Simulation summary

O interstitial near the SiO2–Si(110) interface, 3.2 Å into the amorphous SiO2 from interface 1, bonded to 2 Si at charge 0, bonded to 1 H + 1 Si at charge -2 by HSE06 (remark: one site in one model; its rebonding leaves an atom further out short of a bond; this method missed its lab check) => 29Si isotropic hyperfine interaction at the main spin-bearing atom, charge state -1 -314.9 MHz